{"compound": "Cd2STe", "space_group": "Cm", "method": "DFT-PBEsol", "V/N [Å³/atom]": 29.2}
{"compound": "HfNb2CN2", "space_group": "P3m1", "system": "-1.5% biaxial strain in the (0001) plane", "method": "DFT (LDA)", "V/N [Å³/atom]": 10.7}